formula, system, theory, remark, "isotropic part of the 177Hf hyperfine tensor at the atom with the largest spin, charge state -1 [MHz]"
missing oxygen atom near the interface of o-HfO₂(100) on a-Al₂O₃, "depth 2.8 Å in o-HfO₂ (from interface 2), 4-fold Hf-coordinated site", HSE06, one site in one model; this method missed its lab check, -20.8
missing oxygen atom near the interface of o-HfO₂(100) on a-SiO₂, "depth 5.7 Å in o-HfO₂ (from interface 2), 3-fold Hf-coordinated site", HSE06, one site in one model; this method missed its lab check, -7.4